(2×1)-O/W(110) with 1/2 ML of O at 3-fold sites, reaction H2O → OH* + H* (dissociative adsorption), lateral cell area of 1.13 nm² by r2SCAN+rVV10 (remark: not checked against measurements) -> adsorption energy before reaction (negative if bound) -0.74 eV, reaction energy (from the separated reactants to the product) -0.48 eV, reaction energy (from the separated reactants to the product, at the best site found) -1.85 eV
a Ga dangling bond (backed by two As and one O) with Si in place of the Ga near the interface of Al2O3 on cation-terminated In0.5Ga0.5As(001), 0.3 Å into the In0.5Ga0.5As from interface 2, the lower cation-terminated (001) face of In0.5Ga0.5As against Al2O3 by HSE06 (remark: one site in one model) -> net spin moment (charge state -2) 0.00 μB, length of the Si atom's shortest bond, to O (charge state -2) 1.676 Å, intrinsic atomic orbital (IAO) charge of the Si atom (charge state -2) 0.44 e
gas-phase proton-transfer reaction WO(NH₂)₃Cl + NH₃ → WO(NH₂)₄ + HCl by ωB97M-V//ωB97X-D3(BJ) (remark: this method missed its lab check on activation energies; the saddle lies below the separated products) -> activation enthalpy at 298 K (from separated reactants, singlet path) 67.6 kJ/mol
aluminum nitride, interstitial titanium, 1 × 10^20 defects per cm^3, each with charge +2 and 2 unpaired electrons, no scattering by free carriers, mean over crystal directions by PBEsol (partly with r2SCAN force constants) + T-matrix and Boltzmann transport (remark: the same calculation in r2SCAN missed its lab check on dopants that give free carriers; the defect's scattering is probably a little low; leaves out scattering by the defect's spin or reorientation) -> lattice thermal conductivity at 200 K 196 W/(m K), lattice thermal conductivity at 400 K 104 W/(m K), lattice thermal conductivity at 600 K 74.3 W/(m K)